Q: What does DFT (PBE) give for CoCu2Ni (space group No. 44)?
A: The net magnetic moment is 0.5 μB per atom.

Task: estimate the BLYP result for BiLaO6RuSc (space group No. 146).
Answer: net magnetic moment 0.1 μB per atom

Q: What does DFT-LDA give for CrMoO6Sr2 (space group No. 123) ((001) in-plane biaxial strain of +2%) (remark: not the ground state)?
A: The net magnetic moment is 0.2 μB per atom.

When Ni (Fm-3m) is measured, the saturation moment per atom is 0.6 μB (bulk value).
Q: What does r2SCAN meta-GGA give for Ni (space group Fm-3m)?
A: The net magnetic moment is 0.7 μB per atom.

Q: What does PBE+U give for CaCoO6Sn2 (space group No. 15)?
A: The net magnetic moment is 0.3 μB per atom.

Q: What does PBE+U give for Fe2GeO4 (space group No. 141)?
A: The net magnetic moment is 0.0 μB per atom.

Q: What does DFT (PBE) give for Mn6Sn4C (space group P63/mmc)?
A: The net magnetic moment is 1.1 μB per atom.

Task: estimate the LDA+U result for F3Fe2O (space group No. 63) ((001) in-plane biaxial strain of +1%) (remark: not the ground state).
Answer: net magnetic moment 1.5 μB per atom

Q: What does LDA (VWN) give for C15 NbCo2 (space group Fd-3m)?
A: The net magnetic moment is 0.0 μB per atom.

Task: estimate the DFT (PBE) result for Al3O6V (space group No. 146) (-3% (0001) biaxial strain, out-of-plane dimension fixed).
Answer: net magnetic moment 0.2 μB per atom

Q: What does MS2 give for CrLu2N2O2 (space group No. 187) (3 GPa)?
A: The net magnetic moment is 0.2 μB per atom.

Q: What does DFT-LDA give for Ni2O3Pb (space group No. 65)?
A: The net magnetic moment is 0.1 μB per atom.

Q: What does SCAN give for Ru2Co3Ni3 (space group P4mm)?
A: The net magnetic moment is 1.4 μB per atom.

Task: estimate the DFT (PBEsol) result for ordered CdMnSe0.5Te1.5 (space group No. 8) (+4.5% (001) biaxial strain, out-of-plane dimension fixed).
Answer: net magnetic moment 1.2 μB per atom

Q: What does PBEsol+U give for Sb2FeGaO6 (space group R3)?
A: The net magnetic moment is 0.5 μB per atom.

In the lab, unstrained CrO2 (P42/mnm) shows a saturation moment per atom of 0.67 μB (approximate).
Q: What does DFT-LDA give for rutile CrO2 (+1.5% [001] uniaxial strain, lateral dimensions fixed)?
A: The net magnetic moment is 0.7 μB per atom.